We ran r2SCAN+SOC on WSi5C6 [C222, orthorhombic] and found that its E_form is 0.0 eV atom⁻¹. When PbMg2ZnSeTe3 [Amm2, orthorhombic] is calculated with vdW-DF3-opt1 (remark: doubtful: it includes the strain energy of another functional's geometry), the E_form is -0.6 eV atom⁻¹. We ran DFT (LDA) on MgZnSe2 [Pna21] and found that its E_form is -0.9 eV atom⁻¹. When BaAlSn [P-6m2, hexagonal] is calculated with SCAN, the E_form is -0.5 eV atom⁻¹. We ran hybrid DFT (HSE06) on In4GaAsP4 [R3m, rhombohedral] (remark: doubtful: it includes the strain energy of another functional's geometry) and found that its E_form is -0.3 eV atom⁻¹. When Ti4Bi2SbAs5 [Pm, monoclinic] is calculated with DFT (r2SCAN), the E_form is -0.4 eV atom⁻¹. We ran hybrid DFT (HSE06) on Ti5Si [R32, rhombohedral] and found that its E_form is -0.3 eV atom⁻¹. We ran r2SCAN+D4+SOC on Cd3In3Bi3SeS2 [Cm, monoclinic] (remark: doubtful: it includes the strain energy of another functional's geometry) and found that its E_form is -0.3 eV atom⁻¹.